{"compound": "am-Al2O3 with a surface OH concentration of 7.2 per nm²", "system": "S atom (in a molecule with no bond to the surface; bonded to 3 F) of intact adsorbed SF4, θ = 0.90 nm⁻²", "method": "r²SCAN on r²SCAN+rVV10 geometries", "remark": "one small patch, and a learned potential made the glass; the surface is metastable, as it has a lower form; partly dissociated, with a bond stretched by over 18%; at best metastable, as a reacted form is lower", "ground-state partial charge on S from Bader analysis [e]": 2.67}
{"compound": "adsorbate-free Si(100) with buckled Si-Si dimers in a p(2×2) arrangement", "system": "S atom (bonded to C, and to Si of the surface) of intact adsorbed COS, θ = 0.85 nm⁻²", "method": "r²SCAN on r²SCAN+rVV10 geometries", "remark": "partly dissociated, with a bond stretched by over 18%", "ground-state partial charge on S from Bader analysis [e]": -0.62, "Bader charge of S with the core hole (hole charge included) [e]": -0.38, "ΔN_Bader of the adsorbate (core-hole state minus ground state, overestimates charge transfer)": 0.47}
{"compound": "ordered Hf0.5Zr0.5O2", "space_group": "Pc", "system": "sulfur on the oxygen site (S_O), polar orthorhombic phase, Hf and Zr in alternate (001) planes, charge +2, on the O site with 2 Hf at 2.04 to 2.13 Å and 1 Zr at 2.17 Å, atom: S with 1 O at 1.70 Å, 2 Hf at 2.40 to 2.45 Å and 2 Zr at 2.55 to 3.07 Å, part of the defect", "method": "r²SCAN", "ground-state q_Bader(S) [e]": -0.09}
{"compound": "bare zinc-blende ZnS(110)", "system": "surface S atom (bonded to 3 Zn; level with the surface's top heavy atom; one of 6 alike)", "method": "r²SCAN on r²SCAN+rVV10 geometries", "ground-state partial charge on S from Bader analysis [e]": -0.89, "Bader charge of S with the core hole (hole charge included) [e]": -0.54}
{"compound": "low quartz (SiO2)", "system": "sulfur on the oxygen site neighboring a copper interstitial defect (S_O–Cu_i), charge +1, atom: S with 2 Si at 2.12 to 2.13 Å and 1 Cu at 2.13 Å, part of the defect", "method": "r²SCAN", "ground-state q_Bader(S) [e]": -1.30}
{"compound": "(-111)-oriented monoclinic ZrO2 after surface hydroxylation (4.5 × 10¹⁴ OH/cm² in bridging sites)", "system": "S atom (in CH3O3S; bonded to 3 O and C) of the adsorbed product of the step OH* + MeSO3H → O3SMe* + H2O, θ = 0.75 nm⁻²", "method": "r²SCAN on r²SCAN+rVV10 geometries", "remark": "the product may have lower forms", "ground-state partial charge on S from Bader analysis [e]": 3.21, "Bader charge of S with the core hole (hole charge included) [e]": 2.34, "ΔN_Bader of the adsorbate (core-hole state minus ground state, overestimates charge transfer)": 0.17}
{"compound": "bare RuAl(110)", "system": "S atom (in C4H4S; bonded to C, and to 2 Ru and Al of the surface) of reacted thiophene (rearranged), coverage 1.00 per nm²", "method": "r²SCAN on r²SCAN+rVV10 geometries", "remark": "other products may be lower", "ground-state partial charge on S from Bader analysis [e]": -0.42, "Bader charge of S with the core hole (hole charge included) [e]": -0.41, "ΔN_Bader of the adsorbate (core-hole state minus ground state, overestimates charge transfer)": 0.95}
{"compound": "baddeleyite-type HfO2", "system": "sulfur on the oxygen site neighboring a hydrogen interstitial defect (S_O–H_i), charge +1, on the O site with 3 Hf at 2.04 to 2.14 Å, atom: S with 5 Hf at 2.37 to 3.20 Å and 8 O at 2.67 to 3.02 Å, part of the defect", "method": "r²SCAN", "ground-state q_Bader(S) [e]": -1.11}
{"compound": "bare InP (110) substrate", "system": "S atom (bonded to H and C, and to In of the surface) of intact adsorbed EtSH, θ = 0.68 nm⁻²", "method": "r²SCAN on r²SCAN+rVV10 geometries", "ground-state partial charge on S from Bader analysis [e]": -0.08, "Bader charge of S with the core hole (hole charge included) [e]": -0.11, "ΔN_Bader of the adsorbate (core-hole state minus ground state, overestimates charge transfer)": 0.32}
{"compound": "clean C54 TiSi2(001) surface", "system": "S atom (bonded to 2 C, and to Ti of the surface) of intact adsorbed thiophene, θ = 0.64 nm⁻²", "method": "r²SCAN on r²SCAN+rVV10 geometries", "remark": "the thin slab distorts; the surface is metastable, as it has a lower form", "ground-state partial charge on S from Bader analysis [e]": -0.13, "Bader charge of S with the core hole (hole charge included) [e]": -0.17, "ΔN_Bader of the adsorbate (core-hole state minus ground state, overestimates charge transfer)": 0.73}
{"compound": "ZnTe", "space_group": "F-43m", "system": "sulfur replacing tellurium at the intrinsic stacking fault on the (111) plane, q = 0", "method": "r²SCAN", "QTAIM charge of S in the site adjacent to the fault plane [e]": -0.96, "distance between sulfur and its closest atom, for S on the site nearest the fault plane [Å]": 2.414, "Bader charge of S far from the fault [e]": -0.96, "shortest bond length of S in the bulk-like region away from the fault [Å]": 2.409, "defect relaxation volume away from the fault, in the bulk-like region [Å^3]": -20.4}
{"compound": "bare amorphous InGaZnO4", "system": "S atom (bonded to H and C, and to Ga of the surface) of intact adsorbed EtSH, coverage 0.86 per nm²", "method": "r²SCAN on r²SCAN+rVV10 geometries", "remark": "one small patch, and a learned potential made the glass; at best metastable, as a reacted form is lower", "ground-state partial charge on S from Bader analysis [e]": 0.00, "Bader charge of S with the core hole (hole charge included) [e]": -0.08, "ΔN_Bader of the adsorbate (core-hole state minus ground state, overestimates charge transfer)": 0.23}
{"compound": "bare W(110)", "system": "S atom (bonded to 3 W of the surface) of reacted thiophene (split into C4H4 (on W) and S (on W)), coverage 0.88 per nm²", "method": "r²SCAN on r²SCAN+rVV10 geometries", "remark": "other products may be lower", "ground-state partial charge on S from Bader analysis [e]": -0.85, "Bader charge of S with the core hole (hole charge included) [e]": -0.65, "ΔN_Bader of the adsorbate (core-hole state minus ground state, overestimates charge transfer)": 0.83}